Calculated properties

r2SCAN meta-GGA gives TiSiO4 [P-3m1] (on the lattice of HfSiO4) a mean nearest-neighbour distance of 1.740 Å and a mean Ti-site bond distance (CN = 4) of 1.849 Å.